Calculated properties

Compound, Case, Method, Remark, Result
the aqueous cleavage of the Ge-Si bond of Ge(SiH3)(OH)2-SiH3 (a cluster model of SiGe) by HF with HCl, "3 further explicit waters, etchant at 1 mol/L, its parts already together, an alternative to the lowest path found, direct path with no adduct", LC-ωPBE-D3(BJ)/SMD//B3LYP-D4, this method missed its lab check; ωB97M-V's barriers for Ge and SiGe are far above those from measured etch rates, largest free energy barrier at 25 °C measured from the reactants or any preceding minimum 166.8 kJ mol⁻¹
Si-O bond cleavage in Si(CH3)3-OSi(CH3)3 by OH⁻ in aqueous solution, "with 3 extra explicit water molecules and 1 M etchant, via an associative route", r2SCAN-D4/SMD//B3LYP-D4, this method missed its lab check, largest free energy barrier at 25 °C measured from the reactants or any preceding minimum 88.6 kJ mol⁻¹; common logarithm of the transition-state theory (TST) rate per bond per second in 1 molar etchant at 25 °C -2.7